## P substituting for Al at the Σ5 (210)[001] symmetric tilt grain boundary in L12 Al3Sc, substituting for Al 2.2 Å from the boundary plane, one solute atom per 1.12 nm²
r2SCAN results
remark: not checked against measurements
E_seg relative to a substitutional site in bulk Al3Sc (negative if bound): -0.97 eV